Calculated properties

formula & symmetry & experimental value & functional & remark & formation energy [eV per atom] \\
\hline
Ir3Co13 & Cmm2 & - & BEEF-vdW & doubtful: it includes the strain energy of another functional's geometry & 0.05 \\
Ag2ScAlSTe3 & P1 & - & DFT-PBEsol & - & -0.55 \\
Mo3NbSe8 & P-6m2 & - & r2SCAN+D3(BJ) & - & -0.80 \\
CuMoO4 & P4/nbm & CuMoO4 (P-1): formation enthalpy -225 kcal/mol (298 K) & LAK & doubtful: it includes the strain energy of another functional's geometry & -1.59 \\
PtHf$_3$S$_8$ & P$\bar{3}$m1, No. 164 & - & HSE06+D3(BJ) & doubtful: it includes the strain energy of another functional's geometry & -1.52 \\
Ni8Ge & I4/mmm & - & MS1 & doubtful: it includes the strain energy of another functional's geometry & -0.11 \\
CrNb$_3$ZrN$_5$ & Imm2, No. 44 & - & TM & doubtful: it includes the strain energy of another functional's geometry & -1.13 \\
TaNb3Mo3Al & R3 & - & DFT-HSE06 & doubtful: it includes the strain energy of another functional's geometry & -0.15 \\